Q: What does PBEsol give for the Al_C defect in 4H-CSi (4H, h C site, q=+3, 2 unpaired electrons, Al off-site, akin to an interstitial beside a vacancy) (remark: its small supercell probably lowers the symmetry; from a small supercell, whose images affect the defect strongly)?
A: The aluminum–silicon separation (3rd closest Si atom neighbouring Al or its initial position) is 2.31 Å, the Al–Si stretching force constant for the 3rd nearest Si among the neighbors of Al and of its initial site is 9.1 eV/Å², the d(Al–Si) for the 4th closest Si atom among the neighbours of Al and of its initial site is 3.53 Å and the longitudinal spring constant between aluminum and its 4th nearest silicon atom among the neighbors of its relaxed and initial positions is 1.3 eV/Å².